First-principles data

At the HSE06 level, MgCd2S2Se in Imm2 (at 2 GPa) shows a calculated band gap of 2.50 eV. According to HSE06, ZrPd₃Au₂ in Cmmm (+2% biaxial strain in the (001) plane) has a calculated band gap of 0.00 eV. According to HISS, InAl₃N₂As₂ in P3m1 (at 20 GPa) has a calculated band gap of 0.00 eV. According to HSE06, MgGa₂As₂O₇ in R32 has a calculated band gap of 5.26 eV.